Computed values

formula & space group & case & theory & remark & specific surface energy [J/m²] \\
\hline
MgZr$_2$Ti(110) & P4/mmm & 8.5-Å-thick slab & SOGGA & doubtful: it includes the strain energy of another functional's geometry & 1.71 \\